First-principles data

Within r2SCAN meta-GGA, MnZnGe (manganese zinc germanide) (P4/nmm) (remark: the magnetic order is undecided) is found to have a net spin moment of 0.00 μB per atom.
ordered Hf₀.₂₅Ti₀.₇₅O₂ (P1̄) was studied in the study of doping limits (r2SCAN, against HSE06's band edges), where its E_CBM − E_pin for n-type doping equals -0.36 eV.
Ga₂BiP (gallium bismuth phosphide) (I4̄2d) was studied in r2SCAN meta-GGA, where its net spin moment equals 0.00 μB per atom.
Hf₃PtN (hafnium platinum nitride) (Cmcm) was studied in r2SCAN meta-GGA, where its density ρ equals 15.00 g/cc, its energy relative to competing phases equals -13 meV atom⁻¹, its E_coh equals 7.28 eV per atom and its density of states at the Fermi level equals 0.43 per eV per atom.
The (001) face of Ta-Pd-Pt compound TaPdPt₂ (Pmmn) was studied in the study of adsorption in HSE06+D4 (starting from r2SCAN's structures), where its CO adsorption energy (HSE06+D4) equals -1.50 eV.
Within r2SCAN+rVV10, the (213) surface of AgCuHgSnTe4 (I-4) is found to have a surface energy per unit area of 0.45 J/m².
The (110) face of Ti₅Si₄ (titanium silicide) (P4₁2₁2) was studied in DFT (PBEsol), where its surface energy per unit area equals 2.19 J/m².
Within r2SCAN meta-GGA, the Zr-Co-Ni compound Zr₂CoNi₆ (C2/m) is found to have an atomic volume of 12.7 Å3/atom.